Computed values

| Compound | Space group | Theory | Remark | Result |
|---|---|---|---|---|
| Ti$_{2}$MoSi | #40 | r2SCAN | the magnetic order is undecided | largest atomic moment 0.17 μB; magnetisation 0.00 T; size of the spin polarisation at Fermi level 0.00 %; lead of parallel spins over the best other order -1 meV per magnetic atom |
| K$_{2}$SrTe | #139 | r2SCAN+rVV10 | the magnetic order is undecided | largest atomic moment 0.02 μB; magnetisation 0.01 T; size of the spin polarisation at Fermi level 15 % |
| Ge$_{3}$NbN$_{5}$ | #164 | r2SCAN | the magnetic order is undecided | largest atomic moment 0.39 μB; magnetisation 0.09 T; size of the spin polarisation at Fermi level 68 %; lead of parallel spins over the best other order 0.0 meV per magnetic atom |
| Cr3Os7C2 | P-6m2 | r2SCAN | - | largest atomic moment 0.82 μB; magnetisation 0.00 T; size of the spin polarisation at Fermi level 0.00 %; lead of parallel spins over the best other order -7 meV per magnetic atom |